| Formula | Functional | Remark | Result |
|---|---|---|---|
| single V atom on bare low-quartz SiO2(0001) whose surface is closed by siloxane bridges | r2SCAN+rVV10 | - | nearest-neighbor O distance at the lowest-energy site 2.30 Å; Δz from the clean surface's topmost atom, at the most stable binding site 2.22 Å; Bader charge at the most stable site 0.11 e; size of the adatom's Hirshfeld spin moment at its lowest-energy binding site 4.69 μB |
| a single Ta adatom on bare MgO(100) | r2SCAN+rVV10 | functionals disagree on its spin | minimum adatom–O distance at the TS of the lowest-barrier hop 2.38 Å; perpendicular height at the transition state for the most favourable hop, referenced to the clean surface's highest atom 2.06 Å; Bader partial charge at the lowest-barrier hop's transition state -0.05 e; absolute value of the Hirshfeld-projected spin moment on the adatom, easiest-hop TS 2.65 μB |